r²SCAN+rVV10 gives H2O adsorbed on a full inhibitor layer of ethanol (bound by EtOH + OH* → C2H5O* + H2O; 5.9 per nm²) on amorphous HfO2 surface bearing 6.7 OH groups per nm² (in-plane cell area 1.19 nm²) (remark: one patch of a glass that a learned potential made; the reference surface relaxed to a lower form) a shortest distance from the molecule's O to the surface's Hf of 2.37 Å, a shortest distance from the molecule's H to the surface's O of 1.83 Å and a net charge of the adsorbed molecule by Bader charge analysis of 0.00 e.
rev-vdW-DF2 gives CH3C(O)CHC(CH2)O adsorbed on Rh(111) precovered with 23.5 B per nm² (1.57 nm² cell) (remark: this method missed its lab check on clean surfaces; the surface itself rearranges; the layer has a lower arrangement that the search missed; the search may have missed a lower arrangement of the layer) a ΔE_form with CH4, H2O and H2 gases as the energy reference of 2.29 eV.
r²SCAN gives the Σ13 (320)[001] symmetric tilt grain boundary in diamond-cubic C (remark: not checked against measurements) an ideal work of separation referenced to relaxed pristine surfaces of 7.92 J m-2 and a W_sep (perfect crystal, cleaved on the boundary planes) of 11.76 J m-2.
r²SCAN gives an O atom (bonded to 4 Ga; to 3 Ga without the defect; 2.99 Å from the defect) at an O vacancy (charge 0; the missing O was bonded to 2 Ga; nearest metals Ga at 1.3 Å, Ga at 1.6 Å, Ga at 3.0 Å, Ga at 3.5 Å and Ga at 3.7 Å) in amorphous Ga2O3 (a-Ga2O3) (remark: such values missed their lab check; a learned potential made the glass; includes a lasting rearrangement of the glass; the sign means little, as η is near 1) a C_Q(¹⁷O) of 2.38 MHz and an EFG tensor asymmetry of 0.97.
RPBE predicts that V(Ta)-mediated Cu(Ta) diffusion in body-centered cubic Ta (path: the lowest for long-range travel) (remark: the same calculation in PBEsol missed its lab check) has a pressure derivative of the migration barrier, dE_m/dP of 2.3 Å³, a rate of change of the diffusion barrier with equibiaxial tensile strain in the (110) plane of -27 meV/% and a strain coefficient of the migration energy under uniaxial tension along [100] of -7 meV/%.
DLPNO-CCSD(T)/CBS//B3LYP-D4 plus ωB97M-V/SMD solvation with no outer waters and a literature proton hydration energy predicts that the dissociation of aqueous [Ga(C5H7O2)(H2O)4]²⁺ into [Ga(C5H7O2)(OH)(H2O)3]⁺ and H⁺ (ligand, in any protonation state: acetylacetonate) (remark: the same calculation in ωB97M-V/SMD missed its lab check; the method's mean absolute error on like measurements is 4.4 log units) has a pKa (25 °C) of -0.5.
HSE06-D3(BJ)//r²SCAN+rVV10 predicts that the reaction SiH2CH3* → SiH(CH3)* + H* (decomposition of an adsorbed fragment; the group's H moves to a surface Ge atom that is three or more bonds from its site, and its Si atom bonds to a surface Ge atom that is two bonds from its site) at the two atoms of one dimer (Ge-SiH2CH3 and Ge-H) on Si(001) 2×1 surface with the first layer replaced by Ge, without co-adsorbates (in-plane supercell area 2.36 nm²) (remark: not checked against measurements; a state with two lone dangling bonds may have a lower, spin-polarized form) has a ΔE_rxn of 0.17 eV.
r²SCAN + Boltzmann transport with a constant mean free path predicts that YNi2P2 (space group I4/mmm) (r2SCAN structure) (remark: this method missed its lab check) has an apparent carrier concentration from the magnitude of the mean Hall coefficient at 295 K of 2.12 ×10²² cm⁻³ and a Hall mobility per nanometre of carrier mean free path (T = 295 K) of 1.88 cm²/Vs.
scalar-relativistic PBE0 predicts that the Ba–Bi pair (neutral atoms, isolated) (energies in the center-of-mass system, collision at zero impact parameter, lowest state found) (remark: not checked against measurements) has a classical turning point at 300 eV of 1.070 Å, a classical turning point at 1000 eV of 0.798 Å and a classical turning point at 3000 eV of 0.584 Å.
r²SCAN+rVV10//rev-vdW-DF2 predicts that cyclo[CCH(O)CHCHCH]* on Ru(10-15) (remark: the same calculation in rev-vdW-DF2 missed its lab check) has a ΔE_form with H2O, CH4 and H2 gases as the energy reference of 5.00 eV.
CCSD(T)//ωB97X-D3(BJ) gives the gas-phase reaction e + S(O)H → SH + O⁺ + 2e (remark: not checked against measurements) a 0 K thermochemical limit for the reaction of 17.61 eV.
ωB97M-V//ωB97X-D3(BJ) gives gaseous ReO (name: rhenium monoxide) (remark: a ground state's spin is unsure; lacks the spin-orbit correction) a Re 6s weight in the hole orbital created by vertical ionization of 75 %, a Re 5d weight in the hole orbital created by vertical ionization of 22 % and an RMS radius of the orbital vacated by vertical ionization of 1.7 Å.